First-principles data

crystal; space group; case; theory; remark; result; experiment
anatase TiO2; I41/amd; -0.8% biaxial strain in the (001) plane; PET-OMat-S (machine-learned potential); -; "strain energy per atom 1.324 meV/atom; mean biaxial stress (tension positive) -2.207 GPa"; -
gamma-H2CdO2; -; -; LDA; -; "⟨ε∞⟩ 3.582; orientationally averaged refractive index in the long-wavelength limit 1.893"; H2CdO2 (P-3m1): refractive index = 1.7 (at 589 nm, along c)
BaEu4Y; #123; -; GGA-PBEsol; -; "second-order elastic constant C13 16.19 GPa; second-order elastic constant C33 22.48 GPa; second-order elastic constant C44 16.93 GPa; largest local magnetic moment (spin contribution) 7.276 μB; VRH Poisson's ratio 0.270; longitudinal wave velocity of the polycrystalline aggregate 2.208 km/s"; -
YAlGa; #187; -; LDA; "doubtful: it relaxed to a cell whose proportions differ from the given one's by over 8%; without LO-TO splitting"; top zone-centre optical mode 337 1/cm; -
SrMgGa3; #119; on the lattice of SrMgAl3; SevenNet-0 (machine-learned potential); without LO-TO splitting; top zone-centre optical mode 175 1/cm; -
HfPt2Se5Te; #156; -2.4% biaxial strain in the (0001) plane; rVV10; -; "DOS within ~0.2 eV of EF 0.134 states/eV per atom; strain energy per atom 11.62 meV/atom; mean biaxial stress (tension positive) -3.199 GPa"; -
CsNaLi4AsP; Pmm2; -; r²SCAN; -; formation enthalpy -0.62 eV/atom; -
LaAlWO6; P312; -; HISS; -; theoretical VBM–CBM gap 5.34 eV; -
Sc2O2Se; #164; -; GAM; without LO-TO splitting; top zone-centre optical mode 470 1/cm; -
KSrBi; #216; -; HSE; -; theoretical smallest valence-to-conduction band gap at the same k-point 1.481 eV; -
Hf3ZrCN3; #221; -; MACE-MPA-0 (machine-learned potential); without LO-TO splitting; top zone-centre optical mode 495 1/cm; -
Si4C3Ge; #215; +0.5% biaxial strain in the (001) plane; TPSS; -; DOS within ~0.2 eV of EF 0.136 states/eV per atom; -
rock-salt zirconium carbide; #225; +2% uniaxial strain along [111]; CHGNet 0.3.0 (machine-learned potential); -; minimum optical phonon frequency ω_min at the Γ point (imaginary modes negative) 61.01 1/cm; -
Na2LiPSe4; #82; -; AM05; -; orientationally averaged effective hole mass (harmonic average) 0.950 m_0; -
La4S2TeSeH4; #12; -; mBEEF; -; V/N 19.8 Å³/atom; -
MoPt2; Immm; -2% uniaxial strain along [010]; HSEsol+SOC; -; theoretical VBM–CBM gap 0.00 eV; -
BeZnS2; Pmc21; -; PET-OMat-S+D3(BJ) (machine-learned potential); -; V/N 16.5 Å³/atom; -
InB3P3Sb; #156; -; HSE; -; theoretical VBM–CBM gap 0.00 eV; -
BeZnTe2; #122; -; HSE; -; V/N 25.4 Å³/atom; -
HfSiC2; Cm; -; CAM-B3LYP; -; theoretical smallest valence-to-conduction band gap at the same k-point 4.722 eV; -
Cs2N3I; #127; -; HSE; -; formation enthalpy -0.65 eV/atom; -
MoWTi2Si2Ge6; #5; -; PET-OMAD-S (machine-learned potential); -; V/N 14.7 Å³/atom; -
Mg2Bi3As; #5; -; HSE; -; V/N 30.7 Å³/atom; -
RbAlSi; #194; -; PET-OMat-S+D3(BJ) (machine-learned potential); -; formation enthalpy 0.02 eV/atom; -